First-principles data

Crystal  Symmetry  Functional  Remark  Result
CsAlTiO4  F-43m  r2SCANh  -  formation enthalpy -3.09 eV per atom
LuAcS3  Pnma  r2SCAN  -  mean atomic volume 25.5 A^3/atom
Ruddlesden–Popper K2SrTa2O7  -  HSE06  -  calculated lowest direct bandgap 4.09 eV
Zn2AlSbN4  I-4  r2SCANh  -  formation enthalpy -0.42 eV per atom
Fe3CoSi4  R3  r2SCAN  -  theoretical density 6.51 g/cm³; formation energy with respect to competing phases -2 meV/atom; cohesion energy 5.01 eV per atom; density of states at the Fermi level 0.40 per eV per atom
ilmenite-type NaMnCl3  -  r2SCAN+U  the magnetic order is undecided  net magnetic moment μ 0.00 μB/atom
EuOs2  Fd-3m  r2SCAN  -  formation enthalpy 0.05 eV per atom
Ba2AsI  R-3m  r2SCAN  -  high-frequency dielectric constant ε_∞ (r2SCAN) 5.51